When Re diffusion along the coincidence interface of Mo(001) with TiN(001) (matched at 8:9 surface cells, rotated by 45°, TiN strained by -0.7% and -0.7%) is calculated with RPBE (remark: the same calculation in r2SCAN missed its lab check; an idealized interface), the energy of the substitutional Re above the most stable state of Re there is 0.00 eV, the energy of the pair of substitutional Re and a vacancy on Mo sites above the most stable state of Re there is 0.70 eV and the energy of the Re interstitial or interstitialcy above the most stable state of Re there is 1.83 eV. We ran r²SCAN on Re diffusion along the Σ3 (112)[1-10] symmetric tilt grain boundary in bcc W (remark: this method missed its lab check) and found that its energy of the substitutional Re above the most stable state of Re there is 0.00 eV and its energy of the pair of substitutional Re and a vacancy on W sites above the most stable state of Re there is 3.02 eV.